First-principles data

orthorhombic YAlGe (Cmcm)
functional: r²SCAN
total e–ph coupling constant: 0.29
proportion of the total e-ph coupling strength λ carried by the three lowest-lying branches: 19 %
T_c: 0.00 K
T_c (anisotropic): 0.00 K
phonon-enhanced Sommerfeld coefficient: 2.5 mJ/(K² mol of formula units)
Fermi-level density of states g(E_F) summed over spin: 0.28 per eV per atom

La2Si2O7 (C2/m)
functional: r²SCAN
total (electronic + ionic) dielectric constant: 10.6

orthorhombic KTlBr4 (Pnna)
functional: r2SCAN+rVV10
rms displacement u_rms of Br along [100] at T = 298 K: 0.206 Å
square root of the b-axis mean-square displacement of Br at 298 K: 0.223 Å
Br c-axis RMS displacement at 298 K: 0.218 Å

orthorhombic BaCaAl4O8 (Imm2), at T = 600 K
functional: r²SCAN
lattice thermal conductivity κ_L in the a direction: 2.5 W/(m·K)
κ_lat (b axis): 2.7 W/(m·K)
c-axis lattice thermal conductivity: 2.5 W/(m·K)